According to r2SCAN+U, YbVO3 (P-1) has a spectral reflectance R(λ) at 450 nm of 16 %, a spectral reflectance R(λ) at 550 nm of 12 %, a spectral reflectance R(λ) at 633 nm of 10 % and a spectral reflectance R(λ) at 650 nm of 11 %.
According to DFT (r2SCAN), Sr3YMg4 (P4/mmm) has a spectral reflectance R(λ) at 450 nm of 54 %, a spectral reflectance R(λ) at 550 nm of 52 %, a spectral reflectance R(λ) at 633 nm of 51 % and a spectral reflectance R(λ) at 650 nm of 52 %.
According to DFT (r2SCAN), ZrSiSb<sub>2</sub> (Pm, No. 6) has a spectral reflectance R(λ) at 450 nm of 54 %, a spectral reflectance R(λ) at 550 nm of 55 %, a spectral reflectance R(λ) at 633 nm of 58 % and a spectral reflectance R(λ) at 650 nm of 58 %.
At the r2SCAN+rVV10 level, BaIrAs (P2<sub>1</sub>3, No. 198) shows a spectral reflectance R(λ) at 450 nm of 44 %, a spectral reflectance R(λ) at 550 nm of 47 %, a spectral reflectance R(λ) at 633 nm of 40 % and a spectral reflectance R(λ) at 650 nm of 39 %.
According to DFT (r2SCAN), MgZr2Ru5Si2 (P4/mbm) has a spectral reflectance R(λ) at 450 nm of 51 %, a spectral reflectance R(λ) at 550 nm of 52 %, a spectral reflectance R(λ) at 633 nm of 51 % and a spectral reflectance R(λ) at 650 nm of 51 %.
At the DFT (r2SCAN) level, Cr<sub>2</sub>CoB<sub>2</sub> (Cmmm, No. 65) shows a spectral reflectance R(λ) at 450 nm of 51 %, a spectral reflectance R(λ) at 550 nm of 53 %, a spectral reflectance R(λ) at 633 nm of 53 % and a spectral reflectance R(λ) at 650 nm of 53 %.
At the DFT (r2SCAN) level, Hf<sub>2</sub>Cr<sub>3</sub>Si (P6<sub>3</sub>/mmc, No. 194) shows a spectral reflectance R(λ) at 450 nm of 53 %, a spectral reflectance R(λ) at 550 nm of 58 %, a spectral reflectance R(λ) at 633 nm of 59 % and a spectral reflectance R(λ) at 650 nm of 60 %.
According to DFT (r2SCAN), Hf4O (Cmce) has a spectral reflectance R(λ) at 450 nm of 56 %, a spectral reflectance R(λ) at 550 nm of 52 %, a spectral reflectance R(λ) at 633 nm of 53 % and a spectral reflectance R(λ) at 650 nm of 52 %.
According to DFT (r2SCAN), SrAg<sub>6</sub>Ge<sub>2</sub> (P4/mmm, No. 123) has a spectral reflectance R(λ) at 450 nm of 59 %, a spectral reflectance R(λ) at 550 nm of 59 %, a spectral reflectance R(λ) at 633 nm of 60 % and a spectral reflectance R(λ) at 650 nm of 60 %.
According to DFT (r2SCAN), La2WMoC3 (Cm) has a spectral reflectance R(λ) at 450 nm of 40 %, a spectral reflectance R(λ) at 550 nm of 44 %, a spectral reflectance R(λ) at 633 nm of 49 % and a spectral reflectance R(λ) at 650 nm of 51 %.
According to DFT (r2SCAN), SrRh<sub>3</sub>Si<sub>2</sub> (P6/mmm, No. 191) has a spectral reflectance R(λ) at 450 nm of 51 %, a spectral reflectance R(λ) at 550 nm of 62 %, a spectral reflectance R(λ) at 633 nm of 61 % and a spectral reflectance R(λ) at 650 nm of 62 %.
At the r2SCAN+rVV10 level, RbYCuSe3 (P21/m) shows a spectral reflectance R(λ) at 450 nm of 18 %, a spectral reflectance R(λ) at 550 nm of 12 %, a spectral reflectance R(λ) at 633 nm of 13 % and a spectral reflectance R(λ) at 650 nm of 14 %.
According to DFT (r2SCAN), V<sub>5</sub>Ru<sub>2</sub>Rh (I4/mmm, No. 139) has a spectral reflectance R(λ) at 450 nm of 61 %, a spectral reflectance R(λ) at 550 nm of 62 %, a spectral reflectance R(λ) at 633 nm of 63 % and a spectral reflectance R(λ) at 650 nm of 64 %.
At the r2SCAN+rVV10 level, Sn2SbSe3 (Immm) shows a spectral reflectance R(λ) at 450 nm of 70 %, a spectral reflectance R(λ) at 550 nm of 71 %, a spectral reflectance R(λ) at 633 nm of 65 % and a spectral reflectance R(λ) at 650 nm of 64 %.
According to DFT (r2SCAN), nickel monoboride (P2<sub>1</sub>2<sub>1</sub>2<sub>1</sub>, No. 19) has a spectral reflectance R(λ) at 450 nm of 47 %, a spectral reflectance R(λ) at 550 nm of 52 %, a spectral reflectance R(λ) at 633 nm of 52 % and a spectral reflectance R(λ) at 650 nm of 53 %.
According to DFT (r2SCAN), SrAg<sub>9</sub>Bi<sub>2</sub> (R-3m, No. 166) has a spectral reflectance R(λ) at 450 nm of 52 %, a spectral reflectance R(λ) at 550 nm of 63 %, a spectral reflectance R(λ) at 633 nm of 69 % and a spectral reflectance R(λ) at 650 nm of 70 %.
At the DFT (r2SCAN) level, Zr<sub>3</sub>Pd<sub>4</sub>Zn<sub>4</sub> (Immm, No. 71) shows a spectral reflectance R(λ) at 450 nm of 50 %, a spectral reflectance R(λ) at 550 nm of 60 %, a spectral reflectance R(λ) at 633 nm of 61 % and a spectral reflectance R(λ) at 650 nm of 62 %.
According to DFT (r2SCAN), V<sub>2</sub>MoCr<sub>3</sub> (Cmmm, No. 65) has a spectral reflectance R(λ) at 450 nm of 59 %, a spectral reflectance R(λ) at 550 nm of 59 %, a spectral reflectance R(λ) at 633 nm of 56 % and a spectral reflectance R(λ) at 650 nm of 56 %.
According to DFT (r2SCAN), Sc3Cu2Ga2 (Immm) has a spectral reflectance R(λ) at 450 nm of 39 %, a spectral reflectance R(λ) at 550 nm of 51 %, a spectral reflectance R(λ) at 633 nm of 57 % and a spectral reflectance R(λ) at 650 nm of 58 %.
According to DFT (r2SCAN), Zr<sub>5</sub>SiSb<sub>3</sub> (P6<sub>3</sub>/mcm, No. 193) has a spectral reflectance R(λ) at 450 nm of 44 %, a spectral reflectance R(λ) at 550 nm of 49 %, a spectral reflectance R(λ) at 633 nm of 57 % and a spectral reflectance R(λ) at 650 nm of 57 %.
According to DFT (r2SCAN), Zr<sub>2</sub>FeRu (P4/mmm, No. 123) has a spectral reflectance R(λ) at 450 nm of 53 %, a spectral reflectance R(λ) at 550 nm of 52 %, a spectral reflectance R(λ) at 633 nm of 52 % and a spectral reflectance R(λ) at 650 nm of 53 %.
At the DFT (r2SCAN) level, BaNi2In (Pmma) shows a spectral reflectance R(λ) at 450 nm of 52 %, a spectral reflectance R(λ) at 550 nm of 53 %, a spectral reflectance R(λ) at 633 nm of 53 % and a spectral reflectance R(λ) at 650 nm of 53 %.
At the DFT (r2SCAN) level, scandium digermanide (Cmcm, No. 63) shows a spectral reflectance R(λ) at 450 nm of 52 %, a spectral reflectance R(λ) at 550 nm of 51 %, a spectral reflectance R(λ) at 633 nm of 58 % and a spectral reflectance R(λ) at 650 nm of 59 %.
According to DFT (r2SCAN), Hf<sub>2</sub>MnIr (Fm-3m, No. 225) has a spectral reflectance R(λ) at 450 nm of 53 %, a spectral reflectance R(λ) at 550 nm of 52 %, a spectral reflectance R(λ) at 633 nm of 49 % and a spectral reflectance R(λ) at 650 nm of 51 %.